According to HSE06 ΔSCF, an O atom (bonded to 3 Hf at 1.99 to 2.68 Å; 2.5 Å from the defect's centre; 3.3 Å into the amorphous HfO2 from the SiO2/HfO2 interface nearest the channel's upper face) at an O vacancy (charge 0; 1.6 Å into the amorphous HfO2 from the SiO2/HfO2 interface nearest the channel's upper face) in a stack of Si(001)/SiO2/HfO2 stack (remark: atoms' shifts narrowly missed their lab check; one small model of the interface; atoms move off their sites; the defect has rebonded away from its first site; includes this model's interface dipole) has an O 1s binding energy shift with respect to the average peak position within the amorphous SiO2 on top of the channel without the defect of -2.56 eV.
According to r²SCAN ΔSCF on r²SCAN+rVV10 geometries, a surface In atom (bonded to 3 P, and to O of the adsorbate; 0.4 Å below the adsorbate-free surface's top heavy atom) beside intact adsorbed hexafluoroacetylacetone (enol) on bare InP (110) substrate (adsorbed at a surface density of 0.68 × 10¹⁴ per cm²) (remark: its lab check passed, but had no case like this) has an In 3d5/2 binding energy shift relative to the substrate peak of -0.20 eV, an In 3d5/2 core-level shift excluding final-state screening, relative to the same line of the substrate of -0.47 eV and an In 3d5/2 final-state shift vs. the substrate line of 0.27 eV.
At the r²SCAN+rVV10 level, a free-standing (10-10) film of 10 cation layers cut from α (corundum, R-3c) Ga2O3 (indexed on a 5.0 × 5.0 × 13.4 Å cell, with 7 H2O taken up on each face per 67 Å² cell) (remark: not checked against measurements; some molecules are loosely bound and turn easily; sensitive to the arrangement of H) shows an average Bader charge on the cations of cation plane 1, counting from the surface of higher vacuum energy of 1.98 e, an average Bader charge on the cations of cation plane 2, counting from the surface of higher vacuum energy of 1.98 e, an average Bader charge on the cations of cation plane 3, counting from the surface of higher vacuum energy of 1.98 e, an average Bader charge on the cations of cation plane 4, counting from the surface of higher vacuum energy of 1.98 e, an average Bader charge on the cations of cation plane 5, counting from the surface of higher vacuum energy of 1.98 e and an average Bader charge on the cations of cation plane 6, counting from the surface of higher vacuum energy of 1.98 e.
According to HSE06, Mo on Sn's site in rutile SnO2 (P42/mnm) (charge +1, spin 1/2, about D2h symmetry, nucleus: Mo with 6 O at 1.94 to 1.99 Å, part of the defect and with the most spin) (remark: transition-metal guests' couplings missed their lab check; the orbital term is left out, and may be large) has a ⁹⁵Mo Fermi-contact hyperfine constant of 64.4 MHz and an anisotropic ⁹⁵Mo hyperfine constant b (A∥ = a + 2b) of 34.4 MHz.